First-principles data

Calculations on PdFeOTe (P4/nmm) with mBEEF (remark: doubtful: it relaxed to a cell whose proportions differ from the given one's by over 8%) yield a magnetic moment of 1.07 μ_B/atom.

With HSE06, we obtain for 2H-VSe2 a magnetic moment of 0.33 μ_B/atom.